First-principles data

At the LAK on r2SCAN geometries level, an O atom (bonded to 4 In at 2.11 to 2.25 Å) in amorphous In-Ga-Zn-O (In:Ga:Zn = 10:1:1) (non-defective cell, melt-quench realization 7) (remark: such values missed their lab check; a learned potential made the glass) shows a ¹⁷O QCC (C_Q) of 2.57 MHz.

According to LAK on r2SCAN geometries, an O atom (bonded to 2 In and 1 Zn at 1.87 to 2.10 Å) in amorphous InGaZnO4 generated with a cooling rate of 3 K/ps (non-defective cell, melt-quench realization 6) (remark: such values missed their lab check; a learned potential made the glass) has a ¹⁷O QCC (C_Q) of 3.22 MHz.

At the LAK on r2SCAN geometries level, an O atom (bonded to 3 In and 1 Ga; 2.66 Å from the defect) at an O vacancy with one H 4.2 Å away (charge -1; as H on metal; the missing O was bonded to 2 In and 2 Ga; the metals nearest to the vacant site are In at 1.6 Å, Zn at 1.8 Å, Ga at 1.9 Å, Ga at 3.1 Å and Ga at 3.6 Å) in amorphous In-Ga-Zn-O (In:Ga:Zn = 2:3:1) (remark: such values missed their lab check; a learned potential made the glass; it may ionize in a larger cell; metals trap two of the electrons, and in HSE06 such forms are almost never as stable as charge +1) shows a ¹⁷O QCC (C_Q) of -1.28 MHz.

According to LAK on r2SCAN geometries, an O atom (bonded to 3 In and 1 Ga; 3.95 Å from the defect) at an O vacancy holding two H (charge 0; as two H on metals; the missing O was bonded to 4 In; nearest metals In at 2.2 Å, In at 2.2 Å, In at 2.3 Å, In at 2.4 Å and Ga at 3.7 Å) in amorphous indium gallium oxide with an atomic In:Ga ratio of 2:1 (remark: such values missed their lab check; a learned potential made the glass) has a ¹⁷O QCC (C_Q) of -2.07 MHz.

At the r2SCAN with semicore states level, an O atom (bonded to 3 Ga and 1 Zn at 1.85 to 2.40 Å) in amorphous gallium zinc oxide with an atomic Ga:Zn ratio of 2:1 (non-defective cell, melt-quench realization 3) (remark: such values missed their lab check; a learned potential made the glass) shows a ¹⁷O QCC (C_Q) of 3.63 MHz.

According to LAK on r2SCAN geometries, an O atom (bonded to 1 In, 1 Ga and 2 Zn; 3.33 Å from the defect) at an O vacancy (charge 0; the missing O was bonded to 1 Ga and 3 Zn; nearest metals Ga at 1.4 Å, Zn at 1.7 Å, Zn at 1.8 Å, Zn at 2.5 Å and Zn at 3.5 Å) in amorphous In-Ga-Zn-O (In:Ga:Zn = 1:3:6) (remark: such values missed their lab check; a learned potential made the glass) has a ¹⁷O QCC (C_Q) of -2.67 MHz.

According to HSE06 on r2SCAN geometries, an O atom (bonded to 2 In and 2 Zn; to 2 In and 3 Zn without the defect; 2.95 Å from the defect) at interstitial H (charge +1; as a hydroxyl; nearest metals Zn at 2.2 Å, In at 2.5 Å, In at 2.7 Å, Zn at 2.8 Å and Zn at 2.9 Å) in amorphous In-Zn oxide (In:Zn = 1:2) (remark: such values missed their lab check; a learned potential made the glass) has a ¹⁷O QCC (C_Q) of 3.31 MHz.

According to HSE06 on r2SCAN geometries, an O atom (neighbours Zn at 1.86 Å (which has 4 O), In at 2.03 Å (5 O), In at 2.12 Å (5 O); 2.11 Å from the defect) at an O vacancy (charge +2; the missing O was bonded to 3 In; nearest metals In at 2.1 Å, In at 2.1 Å, In at 2.7 Å, Zn at 3.0 Å and In at 3.8 Å) in amorphous In-Zn oxide (In:Zn = 5:1) (remark: such values missed their lab check; a learned potential made the glass) has a ¹⁷O QCC (C_Q) of 3.30 MHz and an asymmetry parameter of the nuclear quadrupole interaction of 0.41.

At the HSE06 on r2SCAN geometries level, an O atom (bonded to 4 Zn; 2.75 Å from the defect) at an O vacancy (charge +2; the missing O was bonded to 1 Ga and 3 Zn; nearest metals Zn at 1.8 Å, Zn at 2.1 Å, Zn at 2.3 Å, Ga at 2.5 Å and Zn at 3.2 Å) in amorphous Ga-Zn oxide (Ga:Zn = 1:5) (remark: such values missed their lab check; a learned potential made the glass) shows a ¹⁷O QCC (C_Q) of 1.75 MHz.

According to HSE06 on r2SCAN geometries, an O atom (bonded to 2 Ga and 1 Zn; 3.10 Å from the defect) at an O vacancy (charge 0; the missing O was bonded to 3 Ga and 1 Zn; nearest metals Ga at 1.6 Å, Ga at 1.7 Å, Ga at 2.1 Å, Zn at 2.4 Å and Ga at 3.1 Å) in amorphous gallium zinc oxide with an atomic Ga:Zn ratio of 1:2 (remark: such values missed their lab check; a learned potential made the glass) has a ¹⁷O QCC (C_Q) of 4.86 MHz.

According to DFT-r2SCAN, an O atom (bonded to 1 In and 1 Ga; to 2 In and 1 Ga without the defect; 1.67 Å from the defect) at interstitial H (charge -1; as a hydroxyl; nearest metals Ga at 2.3 Å, Zn at 2.4 Å, In at 3.0 Å, Ga at 3.1 Å and In at 3.1 Å) in amorphous In-Ga-Zn-O (In:Ga:Zn = 1:1:2) (remark: such values missed their lab check; a learned potential made the glass; it may ionize in a larger cell; metals trap two of the electrons, and in HSE06 such forms are almost never as stable as charge +1) has a ¹⁷O QCC (C_Q) of 4.46 MHz and an asymmetry parameter of the nuclear quadrupole interaction of 0.74.

According to HSE06 on r2SCAN geometries, an O atom (bonded to 3 Ga; 2.53 Å from the defect) at interstitial H (charge -1; as H on metal; nearest metals Zn at 1.6 Å, Ga at 1.8 Å, Ga at 2.4 Å, Ga at 2.8 Å and Ga at 2.9 Å) in amorphous In-Ga-Zn-O (In:Ga:Zn = 1:4:1) (remark: such values missed their lab check; a learned potential made the glass; usually not the lowest form at this charge; includes a lasting rearrangement of the glass) has a ¹⁷O QCC (C_Q) of 6.52 MHz.

According to LAK on r2SCAN geometries, an O atom (bonded to 1 In, 1 Ga and 1 Zn; to 2 In and 1 Ga without the defect; 4.00 Å from the defect) at an O vacancy with one H 3.6 Å away (charge -1; as H on metal; the missing O was bonded to 2 In, 1 Ga and 1 Zn; the metals nearest to the vacant site are Zn at 1.8 Å, In at 1.8 Å, Zn at 2.5 Å, In at 2.7 Å and In at 3.5 Å) in amorphous In-Ga-Zn oxide (In:Ga:Zn = 4:1:1) (remark: such values missed their lab check; a learned potential made the glass; it may ionize in a larger cell; metals trap two of the electrons, and in HSE06 such forms are almost never as stable as charge +1) has a ¹⁷O QCC (C_Q) of 4.61 MHz.

According to HSE06 on r2SCAN geometries, an O atom (bonded to 2 In and 1 Ga; 3.33 Å from the defect) at interstitial H (charge -1; as H on metal; nearest metals In at 1.8 Å, Ga at 2.4 Å, Ga at 2.9 Å, In at 2.9 Å and Zn at 3.0 Å) in amorphous In-Ga-Zn-O (In:Ga:Zn = 3:2:1) (remark: such values missed their lab check; a learned potential made the glass; usually not the lowest form at this charge) has a ¹⁷O QCC (C_Q) of -4.14 MHz.

At the r2SCAN with semicore states level, an O atom (bonded to 3 In and 1 Zn at 1.97 to 2.25 Å) in amorphous In-Ga-Zn-O (In:Ga:Zn = 3:1:1) (non-defective cell, melt-quench realization 5) (remark: such values missed their lab check; a learned potential made the glass) shows a ¹⁷O QCC (C_Q) of 1.55 MHz.

At the LAK on r2SCAN geometries level, an O atom (bonded to 2 In and 1 Zn at 1.96 to 2.18 Å) in amorphous indium zinc oxide with an atomic In:Zn ratio of 2:1 (non-defective cell, melt-quench realization 8) (remark: such values missed their lab check; a learned potential made the glass) shows a ¹⁷O QCC (C_Q) of -4.44 MHz.

According to LAK on r2SCAN geometries, an O atom (bonded to 1 In and 2 Ga; 3.28 Å from the defect) at an O vacancy (charge 0; the missing O was bonded to 3 Ga; nearest metals Ga at 1.7 Å, Ga at 2.2 Å, Ga at 2.2 Å, Ga at 3.4 Å and Ga at 3.5 Å) in amorphous indium gallium oxide with an atomic In:Ga ratio of 1:5 (remark: such values missed their lab check; a learned potential made the glass; includes a lasting rearrangement of the glass) has a ¹⁷O QCC (C_Q) of 4.38 MHz.

At the HSE06 on r2SCAN geometries level, an O atom (bonded to 2 In and 2 Zn; 2.86 Å from the defect) at an O vacancy with one H 3.2 Å away (charge -1; as H on metal; the missing O was bonded to 1 In, 1 Ga and 1 Zn; the metals nearest to the vacant site are In at 1.7 Å, In at 2.0 Å, In at 2.3 Å, Zn at 2.3 Å and Zn at 3.7 Å) in amorphous In-Ga-Zn-O (In:Ga:Zn = 5:1:6) (remark: such values missed their lab check; a learned potential made the glass; the structure isn't a minimum in HSE06; metals trap two of the electrons, and in HSE06 such forms are almost never as stable as charge +1) shows a ¹⁷O QCC (C_Q) of 4.75 MHz.

At the LAK on r2SCAN geometries level, an O atom (bonded to 2 In and 2 Zn; 3.83 Å from the defect) at an O vacancy holding two H (charge +2; as one H on metal and a hydroxyl; the missing O was bonded to 3 In and 1 Zn; nearest metals Zn at 1.7 Å, In at 2.0 Å, In at 2.6 Å, In at 3.0 Å and In at 3.6 Å) in amorphous In-Zn oxide (In:Zn = 1:3) (remark: such values missed their lab check; a learned potential made the glass) shows a ¹⁷O QCC (C_Q) of 2.17 MHz.

At the DFT-r2SCAN level, an O atom (neighbours Ga at 1.84 Å (which has 4 O), Zn at 2.00 Å (4 O), Zn at 2.07 Å (3 O), Zn at 2.28 Å (4 O); 2.63 Å from the defect) at interstitial H (charge -1; as H on metal; nearest metals Zn at 1.7 Å, Zn at 1.7 Å, In at 3.2 Å, In at 3.2 Å and Zn at 3.5 Å) in amorphous In-Ga-Zn-O (In:Ga:Zn = 2:1:2) (remark: such values missed their lab check; a learned potential made the glass; usually not the lowest form at this charge) shows a ¹⁷O QCC (C_Q) of 4.11 MHz and an asymmetry parameter of the nuclear quadrupole interaction of 0.79.

At the HSE06 on r2SCAN geometries level, an O atom (bonded to 1 In, 1 Ga and 1 Zn; 3.54 Å from the defect) at interstitial H (charge -1; as H on metal; nearest metals Ga at 1.6 Å, Zn at 2.2 Å, Zn at 2.6 Å, Ga at 3.1 Å and Ga at 3.2 Å) in amorphous In-Ga-Zn-O (In:Ga:Zn = 1:2:1) (remark: such values missed their lab check; a learned potential made the glass; usually not the lowest form at this charge; includes a lasting rearrangement of the glass) shows a ¹⁷O QCC (C_Q) of 6.19 MHz.

At the LAK on r2SCAN geometries level, an O atom (bonded to 4 In; 3.53 Å from the defect) at interstitial H (charge -1; as a hydroxyl; nearest metals In at 2.6 Å, In at 2.6 Å, In at 3.0 Å, In at 3.0 Å and Ga at 3.2 Å) in amorphous indium gallium oxide with an atomic In:Ga ratio of 3:1 (remark: such values missed their lab check; a learned potential made the glass; it may ionize in a larger cell; metals trap two of the electrons, and in HSE06 such forms are almost never as stable as charge +1; includes a lasting rearrangement of the glass) shows a ¹⁷O QCC (C_Q) of 3.35 MHz.

At the r2SCAN with semicore states level, an O atom (bonded to 3 Ga at 1.84 to 1.94 Å) (the 3rd highest in coupling of 3 such) in Ga2O3 (amorphous) (non-defective cell, melt-quench realization 7) (remark: such values missed their lab check; a learned potential made the glass) shows a ¹⁷O QCC (C_Q) of 4.47 MHz.

At the LAK on r2SCAN geometries level, an O atom (bonded to 1 In and 3 Zn; 3.13 Å from the defect) at an O vacancy (charge 0; the missing O was bonded to 1 In and 3 Zn; nearest metals Zn at 1.5 Å, Zn at 2.0 Å, Zn at 2.4 Å, In at 2.5 Å and Zn at 3.1 Å) in amorphous In-Zn oxide (In:Zn = 1:5) (remark: such values missed their lab check; a learned potential made the glass) shows a ¹⁷O QCC (C_Q) of 1.88 MHz.

At the LAK on r2SCAN geometries level, an O atom (bonded to 1 Ga and 3 Zn; 3.06 Å from the defect) at interstitial H (charge -1; as a hydroxyl; nearest metals Ga at 2.3 Å, Zn at 2.4 Å, Zn at 2.7 Å, In at 2.8 Å and Ga at 2.8 Å) in amorphous In-Ga-Zn-O (In:Ga:Zn = 1:3:2) (remark: such values missed their lab check; a learned potential made the glass; metals trap two of the electrons, and in HSE06 such forms are almost never as stable as charge +1; includes a lasting rearrangement of the glass) shows a ¹⁷O QCC (C_Q) of 2.16 MHz.

According to LAK on r2SCAN geometries, an O atom (bonded to 2 In and 2 Ga; 2.44 Å from the defect) at an O vacancy (charge 0; the missing O was bonded to 1 In and 2 Ga; nearest metals Ga at 1.5 Å, In at 1.5 Å, Ga at 2.5 Å, Ga at 3.3 Å and In at 3.4 Å) in amorphous indium gallium oxide with an atomic In:Ga ratio of 1:2 (remark: such values missed their lab check; a learned potential made the glass) has a ¹⁷O QCC (C_Q) of 2.82 MHz.

According to DFT-r2SCAN, an O atom (bonded to 2 Ga and 1 Zn; 2.44 Å from the defect) at an O vacancy holding one H (charge -1; as H on metal; the missing O was bonded to 2 Ga and 1 Zn; nearest metals Ga at 1.2 Å, Ga at 1.8 Å, Zn at 2.1 Å, Ga at 3.4 Å and Ga at 3.7 Å) in amorphous gallium zinc oxide with an atomic Ga:Zn ratio of 1:1 (remark: such values missed their lab check; a learned potential made the glass; metals trap two of the electrons; the sign means little, as η is near 1) has a ¹⁷O QCC (C_Q) of 3.65 MHz and an asymmetry parameter of the nuclear quadrupole interaction of 0.92.

At the DFT-r2SCAN level, an O atom (bonded to 1 In and 3 Zn; 3.13 Å from the defect) at an O vacancy holding one H (charge -1; as H on metal; the missing O was bonded to 1 In and 2 Zn; nearest metals Zn at 1.6 Å, Zn at 1.8 Å, In at 1.8 Å, In at 2.8 Å and Zn at 2.8 Å) in amorphous In-Ga-Zn oxide (In:Ga:Zn = 1:1:4) (remark: such values missed their lab check; a learned potential made the glass; metals trap two of the electrons, and in HSE06 such forms are almost never as stable as charge +1) shows a ¹⁷O QCC (C_Q) of -1.62 MHz and an asymmetry parameter of the nuclear quadrupole interaction of 0.13.

At the LAK on r2SCAN geometries level, an O atom (bonded to 2 In and 1 Ga; 3.13 Å from the defect) at an O vacancy holding one H (charge -1; as H on metal; the missing O was bonded to 2 In and 2 Ga; nearest metals Ga at 2.3 Å, In at 2.3 Å, Ga at 2.5 Å, In at 2.7 Å and Ga at 2.8 Å) in amorphous indium gallium oxide with an atomic In:Ga ratio of 1:1 (remark: such values missed their lab check; a learned potential made the glass; it may ionize in a larger cell; metals trap two of the electrons, and in HSE06 such forms are almost never as stable as charge +1) shows a ¹⁷O QCC (C_Q) of 5.73 MHz.

According to LAK on r2SCAN geometries, an O atom (bonded to 3 Ga at 1.86 to 2.09 Å) in amorphous gallium zinc oxide with an atomic Ga:Zn ratio of 5:1 (non-defective cell, melt-quench realization 8) (remark: such values missed their lab check; a learned potential made the glass) has a ¹⁷O QCC (C_Q) of 4.47 MHz.